DFT results

Within PBEsol ΔSCF on r2SCAN+rVV10 geometries, a surface Ir atom (bonded to 9 Ir, and to Cl of the adsorbate; 1.2 Å below the adsorbate-free surface's top heavy atom) beside intact adsorbed AlMe2Cl on p(2×2)-O/Ir(111) (0.25 ML, fcc hollow) (adsorbate coverage of 0.98 per nm²) (remark: its lab check passed, but had no case like this; at best metastable, as a reacted form is lower) is found to have an Ir 4f7/2 BE (vs. EF, one-point calibration to experiment) of 60.49 eV and a XPS chemical shift of Ir 4f7/2 from the substrate component of -0.32 eV.